- 4H-SiC, F–Sc defect pair (F_{i}–Sc_{Si}), 4H polytype, charge -1, spin 1/2, on the quasi-cubic site of Si, about C1 symmetry, nucleus: Si with 4 C at 1.87 to 1.91 Å, 1.89 Å from the atom with the most spin: r²SCAN on HSE06 geometries (remark: this charge is never the stable one; the isotropic part lacks core polarization) isotropic ²⁹Si hyperfine coupling a 25.9 MHz, axial ²⁹Si hyperfine coupling b (A∥ = a + 2b) 0.75 MHz